Calculated properties

With PBE0-D3(BJ)/SMD//B3LYP-D4, we obtain for the Ge-Si bond-breaking step in wet etching of SiGe (modeled by the GeH(GeH3)2-SiH3 cluster) by liquid water (microsolvated by 3 additional waters, in pure water, direct adduct-free channel) (remark: this method missed its lab check; the change with temperature is unreliable; ωB97M-V's barriers for Ge and SiGe are far above those from measured etch rates) a log₁₀(k_TST/s⁻¹) per bond (pure H₂O, 80 °C) of -18.4 and a log₁₀(k_TST/s⁻¹) per bond (pure H₂O, 160 °C) of -13.9.
With LC-ωPBE-D3(BJ)/SMD//B3LYP-D4, we obtain for the aqueous cleavage of the In-P bond of In(OH)2(H2O)-PH2 (a cluster model of InP) by HCl (3 further explicit waters, etchant at 1 mol/L, its parts already together, a path on which the metal first binds the new group) (remark: this method missed its lab check; the change with temperature is unreliable; the metal has fewer neighbors than in many solids, so may react far more easily than its film; the metal may hold too few waters; ωB97M-V's barriers on metals are below measured ones) a log10 of the per-bond transition state theory rate in s⁻¹ at 80 °C with 1 M preformed etchant complex of 0.9.
Calculations on Si–Si bond oxidation in Si(OH)F2-SiH3 (Si cluster model) by aqueous HO2⁻ (reactants plus 3 explicit H2O, etchant conc. 1 M, multistep oxidative route) with ωB97M-V/C-PCM//B3LYP-D4 (remark: this method missed its lab check; the change with temperature is unreliable) yield a lg(k/s⁻¹) per bond from Eyring theory at 80 °C and c(etchant) = 1 mol/L of 7.7.
With LC-ωPBE-D3(BJ)/SMD//B3LYP-D4, we obtain for the aqueous cleavage of the Si-Si bond of SiH(OH)-SiH2 in the ring SiH(OH)(SiH2)3 (a cluster model of amorphous silicon) by water (microsolvated by 3 additional waters, in pure water, direct adduct-free channel) (remark: this method missed its lab check; the change with temperature is unreliable) a log₁₀(k_TST/s⁻¹) per bond (pure H₂O, 80 °C) of 0.3 and a log₁₀(k_TST/s⁻¹) per bond (pure H₂O, 160 °C) of 1.2.
Calculations on the aqueous cleavage of the Si-O bond of Si(OPO(OH)2)(OSiH3)2-OSiH3 (a cluster model of SiO2) by acid hydrolysis with H3O⁺ (3 further explicit waters, etchant at 1 mol/L, associative path) with LC-ωPBE-D3(BJ)/SMD//B3LYP-D4 (remark: this method missed its lab check; the change with temperature is unreliable; probably too high, as the hydronium must stay beside the bond) yield a lg(k/s⁻¹) per bond from Eyring theory at 80 °C and c(etchant) = 1 mol/L of 1.0 and a lg(k/s⁻¹) per bond from Eyring theory at 160 °C and c(etchant) = 1 mol/L of 1.0.
With LC-ωPBE-D3(BJ)/SMD//B3LYP-D4, we obtain for the cleavage of the Si–N bond of the silicon nitride cluster model Si(NH2)2F-NHSiH3 by H3PO4 in aqueous solution (explicit solvation by 2 further H2O, 1 mol dm⁻³ etchant, by an associative mechanism) (remark: this method missed its lab check; the change with temperature is unreliable; probably overstates the barrier, as another protonated group would leave first; ωB97M-V's Si-N barriers are far below those from measured etch rates) a lg(k/s⁻¹) per bond from Eyring theory at 80 °C and c(etchant) = 1 mol/L of 9.2 and a lg(k/s⁻¹) per bond from Eyring theory at 160 °C and c(etchant) = 1 mol/L of 9.7.
Calculations on the solution-phase oxidation by HO2⁻ of the Si–Sn linkage in SiH2(OH)–SnH3 (a cluster mimicking SiGeSn, with water as solvent) (reactants plus 3 explicit H2O, etchant conc. 1 M, multistep oxidative route) with ωB97M-V/C-PCM//B3LYP-D4 (remark: this method missed its lab check; the change with temperature is unreliable) yield a lg(k/s⁻¹) per bond from Eyring theory at 80 °C and c(etchant) = 1 mol/L of 7.2.
With PBE0-D3(BJ)/SMD//B3LYP-D4, we obtain for the aqueous reaction of H3PO4 with the Ga-silicate model cluster [Ga(OH)3-OSi(OH)3]⁻ to break the Ga-O bond (3 additional explicit waters, etchant concentration 1 mol/L, via initial coordination of the entering group to the metal) (remark: this method missed its lab check; the change with temperature is unreliable; the metal has fewer neighbors than in many solids, so may react far more easily than its film; the metal may hold too few waters; ωB97M-V's barriers on metals are below measured ones; forms with a further bridge, which can be much lower, were left out) a lg(k/s⁻¹) per bond from Eyring theory at 80 °C and c(etchant) = 1 mol/L of 7.9 and a lg(k/s⁻¹) per bond from Eyring theory at 160 °C and c(etchant) = 1 mol/L of 8.9.
With PBE0-D3(BJ)/SMD//B3LYP-D4, we obtain for the aqueous cleavage of the Si-O bond of Si(OSi(OH)3)F2-OSi(OH)3 (a cluster model of SiO2) by water (3 further explicit waters, in pure water, associative path) (remark: this method missed its lab check; the change with temperature is unreliable) a log₁₀(k_TST/s⁻¹) per bond (pure H₂O, 80 °C) of 6.1 and a log₁₀(k_TST/s⁻¹) per bond (pure H₂O, 160 °C) of 5.6.
With r²SCAN-D4/SMD//B3LYP-D4, we obtain for the aqueous cleavage of the Zr-N bond of Zr(OH)3-NHZr(OH)3 (a cluster model of the oxidised surface of a nitride of Zr) by F⁻ (3 further explicit waters, etchant at 1 mol/L, a path on which the metal first binds the new group) (remark: this method missed its lab check; the change with temperature is unreliable; the metal has fewer neighbors than in many solids, so may react far more easily than its film; the metal may hold too few waters; ωB97M-V's barriers on metals are below measured ones; forms with a further bridge, which can be much lower, were left out) a lg(k/s⁻¹) per bond from Eyring theory at 80 °C and c(etchant) = 1 mol/L of 5.2.
With PBE0-D3(BJ)/SMD//B3LYP-D4, we obtain for the aqueous Al(OH)F(H2O)-OAl(OH)2(H2O) + HF2⁻ reaction (Al–O cleavage, Al2O3 cluster model) (3 additional explicit waters, etchant concentration 1 mol/L, via initial coordination of the entering group to the metal) (remark: this method missed its lab check; the change with temperature is unreliable; the metal has fewer neighbors than in many solids, so may react far more easily than its film; the metal may hold too few waters; ωB97M-V's barriers on metals are below measured ones; forms with a further bridge, which can be much lower, were left out) a lg(k/s⁻¹) per bond from Eyring theory at 80 °C and c(etchant) = 1 mol/L of 7.5.
Calculations on hydrolysis of the Si–N bond in the silicon nitride cluster model Si(NH2)2(OH)-NHSiH3 by water in aqueous solution (microsolvated by 3 additional waters, in pure water, associative channel) with r²SCAN-D4/SMD//B3LYP-D4 (remark: this method missed its lab check; the change with temperature is unreliable; ωB97M-V's Si-N barriers are far below those from measured etch rates) yield a log₁₀(k_TST/s⁻¹) per bond (pure H₂O, 80 °C) of 3.8 and a log₁₀(k_TST/s⁻¹) per bond (pure H₂O, 160 °C) of 4.1.
With LC-ωPBE-D3(BJ)/SMD//B3LYP-D4, we obtain for water-induced Si–O bond scission in the SiGe-oxide model cluster SiF3-OGe(OH)3 in aqueous media (microsolvated by 3 additional waters, in pure water, associative channel) (remark: this method missed its lab check; the change with temperature is unreliable) a log₁₀(k_TST/s⁻¹) per bond (pure H₂O, 80 °C) of 6.7 and a log₁₀(k_TST/s⁻¹) per bond (pure H₂O, 160 °C) of 6.1.
Calculations on the aqueous cleavage of the Si-O bond of Si(CH2SiH3)(OH)2-OSiH3 (a cluster model of a low-k film or a silane's monolayer) by HF (3 further explicit waters, etchant at 1 mol/L, associative path) with r²SCAN-D4/SMD//B3LYP-D4 (remark: this method missed its lab check; the change with temperature is unreliable) yield a lg(k/s⁻¹) per bond from Eyring theory at 80 °C and c(etchant) = 1 mol/L of 3.5.
With PBE0-D3(BJ)/SMD//B3LYP-D4, we obtain for the reaction of H2O2 with Si(OH)2-Si in aqueous solution (Si-Si bond oxidation, (100)-like edge of a Si10 cage cluster capped with H) (reactants plus 3 explicit H2O, etchant conc. 1 M, multistep oxidative route) (remark: this method missed its lab check; the change with temperature is unreliable) a lg(k/s⁻¹) per bond from Eyring theory at 80 °C and c(etchant) = 1 mol/L of 0.9.
Calculations on the aqueous cleavage of the Si-O bond of SiF3-OSiF3 (a cluster model of SiO2) by water (3 further explicit waters, in pure water, associative path) with ωB97M-V/C-PCM//B3LYP-D4 (remark: this method missed its lab check; the change with temperature is unreliable) yield a log₁₀(k_TST/s⁻¹) per bond (pure H₂O, 80 °C) of 7.7 and a log₁₀(k_TST/s⁻¹) per bond (pure H₂O, 160 °C) of 7.0.
With ωB97M-V/C-PCM//B3LYP-D4, we obtain for the aqueous oxidation of the Si-Si bond of Si(SiH3)(SnH3)(OH)-SiH3 (a cluster model of SiGeSn) by HO2⁻ (3 further explicit waters, etchant at 1 mol/L, multistep oxidation) (remark: this method missed its lab check; the change with temperature is unreliable; a lower path may exist) a lg(k/s⁻¹) per bond from Eyring theory at 80 °C and c(etchant) = 1 mol/L of 5.2.
With LC-ωPBE-D3(BJ)/SMD//B3LYP-D4, we obtain for the aqueous cleavage of the Si-H bond of SiH-H on an edge of a ten-atom cage cut from silicon and capped with H, as on a (100) face (a cluster model of silicon) by F⁻ (3 further explicit waters, etchant at 1 mol/L, associative path) (remark: this method missed its lab check; the change with temperature is unreliable) a lg(k/s⁻¹) per bond from Eyring theory at 80 °C and c(etchant) = 1 mol/L of -6.8.
Calculations on the aqueous cleavage of the Si-Si bond of Si(OSiH3)(SiH3)(OH)-SiH3 (a cluster model of silicon with oxygen) by water (microsolvated by 3 additional waters, in pure water, associative channel) with ωB97M-V/C-PCM//B3LYP-D4 (remark: this method missed its lab check; the change with temperature is unreliable) yield a log₁₀(k_TST/s⁻¹) per bond (pure H₂O, 80 °C) of -3.0 and a log₁₀(k_TST/s⁻¹) per bond (pure H₂O, 160 °C) of -1.7.
Calculations on the splitting of the silicon–hydrogen bond of SiH(SiH3)2–H (a cluster mimicking silicon) by the F⁻ anion in water (1 further explicit water, etchant at 1 mol/L, associative path) with r²SCAN-D4/SMD//B3LYP-D4 (remark: this method missed its lab check; the change with temperature is unreliable; with so few waters the separated reactants lie too high, so the etchant seems too reactive) yield a lg(k/s⁻¹) per bond from Eyring theory at 80 °C and c(etchant) = 1 mol/L of 2.2.
Calculations on the Si–O bond-breaking reaction in NH3-assisted aqueous hydrolysis of a low-k organosilicate, modeled by the Si(CH3)3-OSiH3 cluster (1 M etchant, +3 explicit H2O, direct reaction, no adduct formed) with LC-ωPBE-D3(BJ)/SMD//B3LYP-D4 (remark: this method missed its lab check; the change with temperature is unreliable) yield a lg(k/s⁻¹) per bond from Eyring theory at 80 °C and c(etchant) = 1 mol/L of -2.6.
With r²SCAN-D4/SMD//B3LYP-D4, we obtain for the aqueous cleavage of the Si-O bond of Si(OH)2-O in the ring Si(OH)2O(SiH2O)3 (a cluster model of SiO2) by OH⁻ (explicit solvation by 3 further H2O, 1 mol dm⁻³ etchant, by an associative mechanism) (remark: this method missed its lab check; the change with temperature is unreliable) a lg(k/s⁻¹) per bond from Eyring theory at 80 °C and c(etchant) = 1 mol/L of 3.0.
Calculations on the hydrolysis of the Si–H bond of the silicon cluster model Si(SiH3)2F-H in water (microsolvated by 3 additional waters, in pure water, associative channel) with DLPNO-CCSD(T)/CBS//B3LYP-D4 plus ωB97M-V/SMD solvation (remark: this method missed its lab check; the change with temperature is unreliable) yield a log₁₀(k_TST/s⁻¹) per bond (pure H₂O, 80 °C) of -1.6 and a log₁₀(k_TST/s⁻¹) per bond (pure H₂O, 160 °C) of -0.4.
Calculations on Si–Si bond rupture in aqueous medium with F⁻ as the etching species (silicon represented by the cluster SiH2F–SiH3) (explicit solvation by 3 further H2O, 1 mol dm⁻³ etchant, by an associative mechanism) with PBE0-D3(BJ)/SMD//B3LYP-D4 (remark: this method missed its lab check; the change with temperature is unreliable; rough, as its top isn't a saddle) yield a lg(k/s⁻¹) per bond from Eyring theory at 80 °C and c(etchant) = 1 mol/L of 0.4.
With LC-ωPBE-D3(BJ)/SMD//B3LYP-D4, we obtain for HF-mediated Si–O bond scission in the SiO2 model cluster Si(OSiH3)(OH)2-OSiH3 in water (no further explicit waters, etchant at 1 mol/L, associative path) (remark: this method missed its lab check; the change with temperature is unreliable) a lg(k/s⁻¹) per bond from Eyring theory at 80 °C and c(etchant) = 1 mol/L of -3.3.
Calculations on HF-mediated Ge–Si bond scission in the SiGe model cluster GeH(SiH3)2-SiH3 in water (1 M etchant, +3 explicit H2O, direct reaction, no adduct formed) with r²SCAN-D4/SMD//B3LYP-D4 (remark: this method missed its lab check; the change with temperature is unreliable; ωB97M-V's barriers for Ge and SiGe are far above those from measured etch rates) yield a lg(k/s⁻¹) per bond from Eyring theory at 80 °C and c(etchant) = 1 mol/L of -15.0.
With DLPNO-CCSD(T)/CBS//B3LYP-D4 plus ωB97M-V/SMD solvation, we obtain for the aqueous cleavage of the Si-N bond of SiH2(NH2)-NHSiH3 (a cluster model of hydrogen-rich nitride or polysilazane) by acid hydrolysis with H3O⁺ (3 further explicit waters, etchant at 1 mol/L, associative path) (remark: this method missed its lab check; the change with temperature is unreliable; probably overstates the barrier, as another protonated group would leave first; rough, as its top isn't a saddle; ωB97M-V's Si-N barriers are far below those from measured etch rates) a lg(k/s⁻¹) per bond from Eyring theory at 80 °C and c(etchant) = 1 mol/L of 9.0 and a lg(k/s⁻¹) per bond from Eyring theory at 160 °C and c(etchant) = 1 mol/L of 9.0.
With r²SCAN-D4/SMD//B3LYP-D4, we obtain for silicon–hydrogen bond cleavage by the OH⁻ ion in water for silicon modeled as a Si(SiH3)3-H cluster (explicit solvation by 3 further H2O, 1 mol dm⁻³ etchant, by an associative mechanism) (remark: this method missed its lab check; the change with temperature is unreliable) a lg(k/s⁻¹) per bond from Eyring theory at 80 °C and c(etchant) = 1 mol/L of 1.9.
Calculations on Si–O bond cleavage in SiF3-OSi(OH)3 (a cluster model of SiO2) by F⁻ in aqueous solution (explicit solvation by 3 further H2O, 1 mol dm⁻³ etchant, by an associative mechanism) with r²SCAN-D4/SMD//B3LYP-D4 (remark: this method missed its lab check; the change with temperature is unreliable) yield a lg(k/s⁻¹) per bond from Eyring theory at 80 °C and c(etchant) = 1 mol/L of 7.9.
Calculations on Si–O bond cleavage in Si(OSiH3)F2-OSiH3 (SiO2 cluster model) by HF with HCl in aqueous solution (associative reaction path, 1 M etchant as a preformed complex, 3 added explicit waters) with r²SCAN-D4/SMD//B3LYP-D4 (remark: this method missed its lab check; the change with temperature is unreliable) yield a log10 of the per-bond transition state theory rate in s⁻¹ at 80 °C with 1 M preformed etchant complex of 4.2.
Calculations on the aqueous Sn(OH)3-OSn(OH)3 + HF + H3O⁺ reaction (Sn–O cleavage, SnO2 cluster model) (3 more waters included explicitly, 1 mol dm⁻³ etchant with its components already associated, metal first takes up the new ligand) with LC-ωPBE-D3(BJ)/SMD//B3LYP-D4 (remark: this method missed its lab check; the change with temperature is unreliable; the metal has fewer neighbors than in many solids, so may react far more easily than its film; the metal may hold too few waters; ωB97M-V's barriers on metals are below measured ones; forms with a further bridge, which can be much lower, were left out) yield a log10 of the per-bond transition state theory rate in s⁻¹ at 80 °C with 1 M preformed etchant complex of 6.2.
With DLPNO-CCSD(T)/CBS//B3LYP-D4 plus ωB97M-V/SMD solvation, we obtain for the aqueous oxidation of the Si-Si bond of SiH2(SiH3)-SiH3 (a cluster model of silicon) by H2O2 with H3O⁺ (3 further explicit waters, etchant at 1 mol/L, its parts already together, one-step oxidation) (remark: this method missed its lab check; the change with temperature is unreliable) a log10 of the per-bond transition state theory rate in s⁻¹ at 80 °C with 1 M preformed etchant complex of -7.0.